Calculated properties

[DFT-r2SCAN] Ti₉C₂O₄ (space group #165): absorption of a small sphere in water (400 to 700 nm) = 14 μm²/μm³, absorption of a small sphere in water (700 to 1350 nm) = 5.1 μm²/μm³
[DFT-r2SCAN] Sc2N (space group R-3m): absorption of a small sphere in water (400 to 700 nm) = 24 μm²/μm³, absorption of a small sphere in water (700 to 1350 nm) = 9.2 μm²/μm³